DFT results

ωB97M-V/SMD//B3LYP-D4 gives the transition state in the aqueous cleavage of the Si-O bond of Si(CH3)3-OSi(OH)3 (a cluster model of a silylated oxide or low-k film) by H2SO4 (3 further explicit waters, etchant at 1 mol/L, its parts already together, direct path with no adduct; at this point: Si-O forms, Si-O breaks and 2 H transfers) a Si-O Wiberg bond order (bond to the leaving group) of 0.35, an intrinsic atomic orbital charge on the central Si of 1.49 e, an intrinsic atomic orbital charge on the leaving O of -0.85 e and a Si-O Wiberg bond order (forming bond) of 0.27.
ωB97M-V/SMD//B3LYP-D4 gives the second transition state in the aqueous cleavage of the Si-O bond of Si(OSi(OH)3)2(OH)-OSi(OH)3 (a cluster model of SiO2) by water (3 further explicit waters, in pure water, associative path; at this point: Si-O breaks and H transfer) a Si-O Wiberg bond order (bond to the leaving group) of 0.38, an intrinsic atomic orbital charge on the central Si of 1.88 e and an intrinsic atomic orbital charge on the leaving O of -0.92 e.
ωB97M-V/SMD//B3LYP-D4 predicts that the second transition state in the aqueous cleavage of the Si-O bond of SiF3-OPO(OH)2 (a cluster model of phosphosilicate glass) by HF (3 further explicit waters, etchant at 1 mol/L, associative path; at this point: Si-O forms) has a Si-O Wiberg bond order (bond to the leaving group) of 0.59, an intrinsic atomic orbital charge on the central Si of 2.05 e, an intrinsic atomic orbital charge on the leaving O of -0.97 e and a Si-O Wiberg bond order (forming bond) of 0.05.
ωB97M-V/SMD//B3LYP-D4 predicts that the first reaction intermediate formed when H3PO4 breaks the Si-O bond of Si(OH)F2-OSiH3 (a model cluster for SiO2) in water (3 further explicit waters, etchant at 1 mol/L, associative path; at this point: adduct) has a Si-O Wiberg bond order (bond to the leaving group) of 0.66, an intrinsic atomic orbital charge on the central Si of 1.97 e and an intrinsic atomic orbital charge on the leaving O of -1.01 e.